r2SCAN+rVV10 with HSE06 band edges run on ML WSSe (Se side down) on a Ru(11-20) electrode (remark: this method failed a lab check: a barrier's change between two contacts, against spectra) finished: electron barrier = 1.046 eV, hole barrier = 0.884 eV
r2SCAN+rVV10 with HSE06 band edges run on CuAu(101)/β-silicon nitride-structured Si3N4(0001) finished: electron barrier = 3.74 eV
r2SCAN+rVV10 with HSE06 band edges run on P-6m2 WN(10-10) on C2/m Sb2AsS2(20-1) (remark: this method failed a lab check: a barrier's change between two metals on one substrate) finished: electron barrier = 0.62 eV, hole barrier = -0.01 eV
r2SCAN with HSE06 band edges run on film of Zr2Ni on AlGaSb2(001) (remark: this method failed its lab check) finished: electron barrier = 0.42 eV, hole barrier = 0.43 eV
r2SCAN with hybrid band edges run on GaN covered by a-Ta0.6B0.4O2.1 (remark: a learned potential made the glass; this method failed a lab check: barrier for electrons) finished: electron barrier = 1.669 eV
r2SCAN with hybrid band edges run on SiGe covered by a-Al0.6B0.4O1.5 (remark: a learned potential made the glass; this method failed its lab check) finished: electron barrier = 2.544 eV, hole barrier = 4.90 eV
r2SCAN with HSE06 band edges run on film of NbIr3 on Ga2AsP(110) (remark: this method failed its lab check) finished: electron barrier = 1.10 eV, hole barrier = 0.71 eV
r2SCAN+rVV10 with HSE06 band edges run on I-43m Pd16S7(110) on a P4_2/mnm NiF2(100) substrate (remark: this method failed a lab check: a barrier's change between two metals on one substrate) finished: electron barrier = 3.24 eV, hole barrier = 2.74 eV
r2SCAN+rVV10 with HSE06 band edges run on ML SnS2 on a Cr(100) electrode (remark: the sheet didn't stay whole; this method failed a lab check: a barrier's change between two contacts, against spectra) finished: electron barrier = 0.697 eV, hole barrier = 1.766 eV
r2SCAN with HSE06 band edges run on film of Ti5Si3 on GaP(001) (remark: this method failed a lab check: a barrier's change between two contacts on one III–V crystal; this method failed a lab check: a barrier's change between two nitrides or other such compounds on Si or Ge) finished: electron barrier = 1.22 eV, hole barrier = 1.01 eV
r2SCAN+rVV10 with HSE06 band edges run on Im-3m Na(100) on R-3m KPrTe2(10-14) (remark: this method failed a lab check: a barrier's change between two metals on one substrate; 4f levels left out) finished: electron barrier = 0.11 eV, hole barrier = 1.49 eV
r2SCAN+rVV10 with HSE06 band edges run on Pm-3m TiRu(100) on an I4/mmm Ca4Bi2O(001) substrate (remark: this method failed a lab check: a barrier's change between two metals on one substrate) finished: electron barrier = 0.52 eV, hole barrier = 0.40 eV
r2SCAN with HSE06 band edges run on film of V3Rh on GaP(001) (remark: this method failed its lab check) finished: electron barrier = 1.34 eV, hole barrier = 0.89 eV
r2SCAN with hybrid band edges run on GaN covered by a-Ca0.6Sr0.4O (remark: a learned potential made the glass; this method failed a lab check: barrier for electrons) finished: electron barrier = 0.856 eV
r2SCAN+rVV10 with HSE06 band edges run on ML WSi2N4 on a Sb(01-12) electrode (remark: this method failed a lab check: a barrier's change between two contacts, against spectra) finished: electron barrier = 1.049 eV, hole barrier = 1.645 eV
r2SCAN+rVV10 with HSE06 band edges run on I4/mcm CuAl2(211) on a Cm ScAl3N4(010) [wurtzite (11-20)] substrate (remark: this method failed a lab check: a barrier's change between two metals on one substrate) finished: electron barrier = 2.04 eV, hole barrier = 3.00 eV